{"formula": "bare (0001) face of ruthenium", "case": "reaction Ru(EtCp)(NC4H4) → Ru(EtCp)* + NC4H4* (Ru(EtCp)(NC4H4) = (ethylcyclopentadienyl)(pyrrolyl)ruthenium) at a full inhibitor layer of (dimethylamino)trimethylsilane (bound by SiMe3(NMe2) → SiC5H14N* + ½ H2; 1.9 per nm²), less one molecule per cell,, surface cell area 1.57 nm²", "xc": "r²SCAN+rVV10", "remark": "not checked against measurements", "energy of the adsorbed products relative to the separated reactants [eV]": -2.34}
{"formula": "CH2CHC(O)CHCHCCH + O → CHCHC(O)CHCHCCH + OH reaction with all species adsorbed on Mo(110)", "xc": "rev-vdW-DF2", "remark": "not checked against measurements", "ΔEr (each adsorbed species calculated separately) [eV]": 0.48}